Computed values

| Formula | Symmetry | Case | Functional | Remark | Result |
|---|---|---|---|---|---|
| monoclinic gallium(III) oxide | - | W_Ga defect, octahedral Ga site, charge state +2, 1 unpaired electron, no phonon–free-carrier scattering, 1×10²⁰ cm⁻³ | PBEsol (partly with r2SCAN force constants) + T-matrix and Boltzmann transport | the same calculation in r2SCAN missed its lab check on dopants that give free carriers; the defect's scattering is probably a little low; leaves out scattering by the defect's spin or reorientation | average defect scattering rate of 1.5 THz phonons from the force-constant difference alone 1.8 ns⁻¹; average defect scattering rate of 2 THz phonons from the force-constant difference alone 12 ns⁻¹; average defect scattering rate of 3 THz phonons from the force-constant difference alone 77 ns⁻¹; average defect scattering rate of 4 THz phonons from the force-constant difference alone 62 ns⁻¹; average defect scattering rate of 6 THz phonons from the force-constant difference alone 72 ns⁻¹ |
| bare GaAs(110) | - | band of the antisymmetric C-H stretch of CH3 bonded to Si (6 modes per cell) at the reacting site after the step SiMe3(NMe2) → SiMe3* + NMe2*, 1.4 nm² per periodic cell | DFT (PBEsol) | not checked against measurements; the product may have lower forms; rough, from few k-points | IR band intensity per simulation cell (sum over both field directions parallel to the surface) 14 km/mol |
| zirconium monocarbide | Fm-3m | pure shear stress on the (111) plane in the [11-2] direction | DFT (r2SCAN) | past the first instability in r2SCAN | relative change in shear-plane spacing at 38.5% shear strain 9.9 %; relative change in shear-plane spacing at 42% shear strain 11.7 %; relative change in shear-plane spacing at 45.5% shear strain 13.8 %; relative change in shear-plane spacing at 49% shear strain 16.0 %; relative change in shear-plane spacing at 52.5% shear strain 18.6 % |
| a-In–Ga–Zn–O with cation ratio In:Ga:Zn = 10:1:1 | - | O atom (neighbours In at 2.07 Å (which has 5 O), In at 2.18 Å (6 O), In at 2.18 Å (6 O); 1.93 Å from the defect) at an O vacancy (charge +2; the missing O was bonded to 4 In; nearest metals In at 2.1 Å, In at 2.2 Å, In at 2.5 Å, In at 2.7 Å and In at 3.0 Å), smeared by 1 eV, energy axis anchored to the peak position measured for ZnO | LAK with a full core hole on r2SCAN geometries | such values missed their lab check; a learned potential made the glass; includes a lasting rearrangement of the glass | rising-edge energy at 0.25 Mb in the O K-edge absorption spectrum 531.09 eV; centre of gravity of the oxygen K-edge X-ray absorption spectrum over 528–548 eV 538.36 eV; location of the 1st of 4 maxima in the O K-edge absorption cross-section 532.8 eV; O K-edge absorption peak energy (2nd of 4 peaks) 537.0 eV; E_peak (O K-edge absorption, peak 3 of 4) 539.9 eV; O K-edge XAS peak position (4th of 4 peaks) 544.8 eV |
| OH-terminated amorphous Al2O3 (7.2 OH nm⁻²) | - | C atom (bonded to N and 3 C; C-N 1.44 Å, C-C 1.53 to 1.54 Å) of intact adsorbed Mo(NtBu)2(NMe2)2, adsorption density 0.45 nm⁻² | PBEsol ΔSCF on r2SCAN+rVV10 geometries | not checked against measurements; one small patch, and a learned potential made the glass; the surface is metastable, as it has a lower form; at best metastable, as a reacted form is lower; a bond of the surface opens | core-level C 1s binding-energy shift (relative to C bonded to N and 3 C in gaseous Mo(NtBu)2(NMe2)2) 0.71 eV |
| reaction Ir(cod)(Cp)* → Ir(cyclo[CCH2CH2CHCHCH2CH2CH])(Cp)* + H* on Ir(111) precovered with 7.4 O per nm² | - | 1.61 nm² cell, cod: 1,5-cyclooctadiene | r2SCAN+rVV10//rev-vdW-DF2 | the same calculation in rev-vdW-DF2 missed its lab check on clean surfaces' barriers; the barrier may be too high, as the path starts above the reactants' lowest state | energy barrier for the surface reaction from the adsorbed initial state 1.37 eV; difference in gas-referenced transition-state energy between the covered and clean surfaces (covered − clean) 0.89 eV |
| β-Si3N4(0001) surface with 6.0 NH2/nm² and 6.0 NH/nm² | - | reaction Al-N-H* + BCl3 → Al-N-BCl2* + HCl (next cycle's ligand exchange; following N-H* + AlMe3 → N-AlMe2* + CH4 and then N-AlMe2* + NH3 → N-AlMe(NH2)* + CH4 and then N-AlMe(NH2)* + NH3 → N-Al(NH2)2* + CH4; the grafted Al is bonded to one N and two NH2 of the surface), A_cell = 1.50 nm² | r2SCAN+rVV10 | - | calculated thin-slab band gap including surface states before the reaction 3.64 eV; calculated gap between the highest occupied and lowest unoccupied levels of the thin slab at the transition state (surface states included) 4.20 eV; calculated band gap of the thin slab after the reaction step (surface states included, any gas-phase product removed) 3.91 eV |
| amorphous oxide of In and Zn in the atomic ratio 2:1 | - | Zn atom (bonded to 4 O; 3.72 Å from the defect) at interstitial H (charge -1; as H on metal; nearest metals Zn at 1.6 Å, Zn at 2.4 Å, In at 2.7 Å, In at 3.3 Å and In at 3.4 Å) | LAK on r2SCAN geometries | such values missed their lab check; a learned potential made the glass; usually not the lowest form at this charge | ⁶⁷Zn quadrupole coupling C_Q (eQV_zz/h) -18.5 MHz |
| diamond(111) with 1 ML of H (one on each surface C atom) | - | band of the symmetric C-H stretch of CH3 bonded to N (6 modes per cell) at the reacting site after the step C-H* + Hf(NMe2)4 → C-Hf(NMe2)3* + HNMe2, 0.9 nm² per periodic cell | rev-vdW-DF2 | not checked against measurements; the product may have lower forms | out-of-plane IR intensity per cell 16 km/mol |
| gaseous P(SiMe3)Cl2 | - | name: dichloro(trimethylsilyl)phosphine | binary-encounter-Bethe (BEB) theory on Hartree-Fock orbitals with an ωB97M-V threshold | not checked against measurements | total ionization cross section at an incident electron energy of 70 eV 21.1 Å²; total ionization cross section at an incident electron energy of 100 eV 20.2 Å²; total ionization cross section at an incident electron energy of 200 eV 15.6 Å²; total ionization cross section at an incident electron energy of 500 eV 8.90 Å²; total ionization cross section at an incident electron energy of 1000 eV 5.33 Å² |
| hydroxylated monoclinic HfO2(-111), with 2.3 terminal OH and 2.3 bridging OH per nm², then modified (OH replaced by F: 3.1 per nm²) | - | recoil ejection of HfF from the surface, kick along the outward normal to the group HfF as a whole with ligands that it shared with its neighbours, which has 6 Hf-O and 1 F-Hf bonds to the surface and whose Hf lies 2.66 Å below the highest atom, 1.31 nm² cell at 0 K | r2SCAN molecular dynamics | not checked against measurements | estimated outward kinetic energy of the ejected HfFO2 after a recoil of 29.79 eV 9.28 eV |
| diamond-cubic germanium | - | F_i-Si_Ge associate, lowest-energy configuration for each charge state | DFT (r2SCAN) | - | lowest diagonal component of the elastic dipole tensor in its principal axes, for charge state +1 and a Fermi level at the valence band edge (positive if it swells the crystal) 3.0 eV; middle of the three eigenvalues of the elastic dipole P, charge state q = +1, Fermi level pinned at the VBM, P > 0 for expansion 3.0 eV; P_max(q = +1, E_F = E_VBM), largest eigenvalue of the elastic dipole tensor (positive = expansion) 14.7 eV |
| interstitial Zr in amorphous Ir45Ta55 | - | starting positions at the largest voids, after relaxation, mean over sites | DFT (r2SCAN) | a learned potential made the glass | q_Bader(Zr) at the lowest-barrier saddle point 1.44 e; Bader volume of Zr at the saddle point of the lowest-barrier hop 13.5 Å^3; Zr magnetic moment at the saddle point of the easiest hop 0 μB; first-neighbor distance of Zr at the saddle of the hop with the lowest activation energy 2.60 Å |
| polar orthorhombic (Pca21) HfO2 with Sr on 6.25% of the cation sites and W on 6.25% of the cation sites | - | zero pressure, one Hf28Sr2W2O64 SQS | r2SCAN+rVV10 | not checked against measurements | Hill-averaged bulk modulus 203 GPa; VRH shear modulus 106 GPa |
| amorphous oxide of Ga and Zn in the atomic ratio 5:1 | - | O atom (bonded to 2 Ga and 1 Zn; 3.06 Å from the defect) at interstitial H (charge +1; as a hydroxyl; nearest metals Ga at 2.3 Å, Zn at 2.3 Å, Ga at 2.7 Å, Ga at 3.0 Å and Ga at 3.6 Å) | DFT (r2SCAN) | such values missed their lab check; a learned potential made the glass | ¹⁷O quadrupolar coupling constant C_Q 4.23 MHz; quadrupolar asymmetry parameter η_Q 0.18 |
| ZrO2 (polar orthorhombic Pca2₁) doped with Ba on 6.25% of the cation sublattice and charge-balanced by vacancies on 3.12% of O sites | - | film orientation (111), 0% biaxial strain, single quasi-random Zr30Ba2O62 supercell, lowest unconstrained path located for switching 32 formula units | HSE06 on r2SCAN+rVV10 geometries | - | calculated band gap E_g (at the transition state) 5.24 eV |
| otherwise bare Si(001) 2×1 surface whose outermost layer is Ge | - | reaction AsH* → As* + H* (decomposition of an adsorbed fragment; the group's H moves to a surface Ge atom that is two bonds from its site) bridging the two atoms of one dimer (Ge and Ge), A_cell = 2.36 nm² | r2SCAN+rVV10 | not checked against measurements; the path was followed in a higher electronic state | ΔE_rxn 0.26 eV |
| reaction MoBr4* + Al* → MoBr3* + AlBr* on Mo(110) precovered with 14.3 Al per nm² | - | slab cell with a surface area of 1.12 nm² | RPBE//rev-vdW-DF2 | it may split as it lands | ΔE‡ from the separately adsorbed reactants 0.31 eV |
| gaseous AuMe2(PMe3) | - | name: dimethyl(trimethylphosphine)gold | G0W0@ωB97X-D3(BJ)//ωB97X-D3(BJ) | not checked against measurements | negative of the energy of occupied level 19 relative to vacuum, counted from the highest, degenerate levels grouped 15.5 eV; negative of the energy of occupied level 20 relative to vacuum, counted from the highest, degenerate levels grouped 15.9 eV; negative of the energy of occupied level 21 relative to vacuum, counted from the highest, degenerate levels grouped 18.6 eV; negative of the energy of occupied level 22 relative to vacuum, counted from the highest, degenerate levels grouped 20.5 eV; negative of the energy of occupied level 23 relative to vacuum, counted from the highest, degenerate levels grouped 20.9 eV; negative of the energy of occupied level 24 relative to vacuum, counted from the highest, degenerate levels grouped 21.4 eV |
| OH* dissociation to H* and O* on the Al-terminated NiAl(100) surface | - | - | optB88-vdW//rev-vdW-DF2 | not checked against measurements | reaction energy with each species adsorbed separately -0.58 eV |
| gaseous SnH2F | - | name: fluorodihydridotin | G0W0@ωB97X-D3(BJ)//ωB97X-D3(BJ) | not checked against measurements | negative of the energy of occupied level 7 relative to vacuum, counted from the highest, degenerate levels grouped 17.0 eV; negative of the energy of occupied level 8 relative to vacuum, counted from the highest, degenerate levels grouped 17.6 eV; negative of the energy of occupied level 9 relative to vacuum, counted from the highest, degenerate levels grouped 34.8 eV |
| a single Sn adatom on Ag(100) | - | - | RPBE | the same calculation in r2SCAN+rVV10 missed its lab check on metal adatoms | adatom binding energy relative to the free atom (negative = bound) -2.760 eV |
| alpha-germanium monoselenide | - | Sr_Ge defect | DD-RSH-CAM | - | single stable charge state of the dopant 0.00 e |
| cobalt aluminide | Pm-3m | tensile loading in the [100] direction, uniaxial stress state | DFT (r2SCAN) | run without spin, though a magnetic state lies lower at the highest stress | bond length d of the most stretched Co–Co pair at a tensile strain of 12.5% 3.172 Å; bond length d of the most stretched Co–Co pair at a tensile strain of 15% 3.243 Å; bond length d of the most stretched Co–Co pair at a tensile strain of 17.5% 3.313 Å; bond length d of the most stretched Co–Co pair at a tensile strain of 20% 3.384 Å; bond length d of the most stretched Co–Co pair at a tensile strain of 22.5% 3.454 Å; bond length d of the most stretched Co–Co pair at a tensile strain of 25% 3.525 Å |
| Pca2_1 ZrO2 (110) slab in vacuum (4 cation layers) | - | c as the polar axis, unpassivated | LDA on r2SCAN+rVV10 geometries | not checked against measurements; it may have no barrier to the lower form; only metastable | E_surf (mean of both faces) 1.65 J/m^2; E − E(bulk monoclinic P21/c) 994.9 meV per cation; absolute vacuum-level difference between the two surfaces 0.00 eV |
| third transition state in the aqueous oxidation of the Si-As bond of SiH2(OH)-AsH2 (a cluster model of arsenic-doped silicon) by H2O2 with F⁻ | - | 3 further explicit waters, etchant at 1 mol/L, its parts already together, multistep oxidation; at this point: As-O forms, O-O breaks and 2 H transfers | ωB97M-V/SMD//B3LYP-D4 | - | charge of the central Si in Knizia's intrinsic atomic orbital scheme 1.45 e; IAO atomic charge on the departing As atom -0.65 e |
| ruthenium monosilicide | Pm-3m | rhenium diffusion by exchange with a vacancy, Ru-substitutional, in a pair with V_Ru, rich limits at Δμ_i = 0 or zero vacancy formation energy, whichever is reached first, without other compounds | optB86b-vdW on r2SCAN geometries | the same calculation in r2SCAN missed its lab check; diffusion in real samples may be far faster | diffusion activation energy at the equilibrium vacancy concentration under Ru-rich conditions 5.59 eV; diffusion activation energy at the equilibrium vacancy concentration under Si-rich conditions 4.99 eV |
| homogeneous gas-phase protolytic reaction between GeH4 and H2O2 producing GeH3OOH and H2 | - | - | PW6B95-D3(BJ)//ωB97X-D3(BJ) | - | 298 K reaction enthalpy -12.6 kJ/mol |
| amorphous oxide of In and Zn in the atomic ratio 1:2 | - | O atom (bonded to 1 In and 3 Zn; to 4 Zn without the defect; 3.24 Å from the defect) at interstitial H (charge -1; as a hydroxyl; nearest metals Zn at 2.4 Å, Zn at 2.4 Å, In at 2.6 Å, In at 2.7 Å and Zn at 2.7 Å) | HSE06 on r2SCAN geometries | such values missed their lab check; a learned potential made the glass; it may ionize in a larger cell; metals trap two of the electrons, and in HSE06 such forms are almost never as stable as charge +1; includes a lasting rearrangement of the glass | ¹⁷O quadrupolar coupling constant C_Q -3.22 MHz |
| hafnium disilicide | Cmcm | C49 structure, axes c < a < b, in tension along [100], other stresses relaxed | DFT (r2SCAN) | past the first instability in r2SCAN | stored elastic energy at 25% elongation 397.0 meV atom⁻¹ |
| near-interface Si dangling bond backed by three Si, HfO2 on Si(001) | - | 0.7 Å into the Si from interface 2, the lower (001) face of Si against HfO2, total charge 0, reaction: Si-H + H′2 → Si-H′ + HH′ | RPBE | one path at one site in one model; the same calculation in HSE06 missed its lab check | energy of the reaction's starting structure, taking the isolated uncharged passivated site plus H2 in vacuum as zero 0.38 eV; energy at the top of the reaction barrier, taking the isolated uncharged passivated site plus H2 in vacuum as zero 2.16 eV; final-state energy relative to the isolated neutral passivated site and gas-phase H2 0.80 eV |
| gaseous Ir(hfac) | - | name: (hexafluoroacetylacetonato)iridium | G0W0@ωB97X-D3(BJ)//ωB97X-D3(BJ) | not checked against measurements | negative of the energy of occupied level 13 relative to vacuum, counted from the highest, degenerate levels grouped 17.0 eV; negative of the energy of occupied level 14 relative to vacuum, counted from the highest, degenerate levels grouped 17.1 eV; negative of the energy of occupied level 15 relative to vacuum, counted from the highest, degenerate levels grouped 18.1 eV; negative of the energy of occupied level 16 relative to vacuum, counted from the highest, degenerate levels grouped 18.9 eV; negative of the energy of occupied level 17 relative to vacuum, counted from the highest, degenerate levels grouped 19.3 eV; negative of the energy of occupied level 18 relative to vacuum, counted from the highest, degenerate levels grouped 20.6 eV |